First-principles data

1. gas-phase protolysis MoH2(EtCp)2 + HCl → MoH(EtCp)2Cl + H2: ωB97X-D3(BJ) Mo–H interatomic distance for the bond that reacts in the first reactant 1.67 Å, Mo–H Mayer bond order in the first reactant (reacting bond) 0.84, q(Mo) (Hirshfeld, reactant 1) 0.35 e, reacting H-Cl bond distance in reactant 2 1.28 Å, Mayer's bond order for the reacting hydrogen-chlorine bond in the second-listed reactant 0.99